{"compound": "C₁₆H₂₂Br₆F₂N₂Pb", "space_group": "P1̄", "method": "SevenNet-l3i5+D3(BJ) (machine-learned potential)", "remark": "without LO-TO splitting", "highest Γ-point phonon frequency [1/cm]": 3146}